Computed values

the reaction Hf(N(CH3)2)3* → Hf(N(CH3)2)2* + N(CH3)2* on Hf/N-terminated HfN(100); r2SCAN+rVV10//rev-vdW-DF2 (remark: this method puts whole depositions too far uphill); reaction energy E_rxn, non-interacting separate adsorbates 0.07 eV
SiH2I2* → SiHI2* + H* on Co/Si-terminated CoSi(100) with 3.2 Me-amd per nm², 1.56 nm² cell, Me-amd: N,N'-dimethylacetamidinate; optB88-vdW//rev-vdW-DF2 (remark: not checked against measurements; it may split as it lands; the layer rearranges into a lower form than its reference; the layer has a lower arrangement that the search missed); reaction energy E_rxn, non-interacting separate adsorbates -0.81 eV
reaction CHCHCHCHCHCHO* + O* → CHCHCCHCHCHO* + OH* on the Rh(100) surface; rev-vdW-DF2 (remark: not checked against measurements); reaction energy E_rxn, non-interacting separate adsorbates -0.20 eV
the reaction IrF6* + H* → IrF5* + HF* on Ir(100); optB88-vdW//rev-vdW-DF2 (remark: this method puts whole depositions too far uphill); reaction energy E_rxn, non-interacting separate adsorbates -0.88 eV
Al(CH3)2Cl* → Al(CH3)2* + Cl* on Al/Cu-terminated θ-CuAl2(101); r2SCAN+rVV10//rev-vdW-DF2 (remark: this method puts whole depositions too far uphill); reaction energy E_rxn, non-interacting separate adsorbates 0.08 eV
bond scission in Mo(NH2)(PF3)5* to give Mo(PF3)5* and NH2* on a β-Mo2N(001) slab terminated by Mo and N atoms; r2SCAN+rVV10//rev-vdW-DF2 (remark: this method puts whole depositions too far uphill); reaction energy E_rxn, non-interacting separate adsorbates -1.66 eV
low quartz SiO2(10-10) with 7.6 vicinal silanols per square nanometre, etch step (*O)2SiF2 + HF(g) + NH3(g) → (*O)SiF3 + *OH + NH3(g) (HF breaking the Si-O back bond, with NH3 as the proton's relay; once the site has reacted with 1 HF), A_cell = 1.31 nm²; HSE06-D3(BJ)//r2SCAN+rVV10 with a CCSD(T) cluster correction (remark: not checked against measurements); ΔE_rxn with reactants and products at infinite separation -0.02 eV; energy of reaction from infinitely separated reactants to surface-bound products prior to desorption -0.51 eV
reaction SiN(CH3)2* → N(CH3)2* + Si* on Mo/Si-terminated tetragonal MoSi2(110); RPBE//rev-vdW-DF2 (remark: not checked against measurements); reaction energy E_rxn, non-interacting separate adsorbates -0.07 eV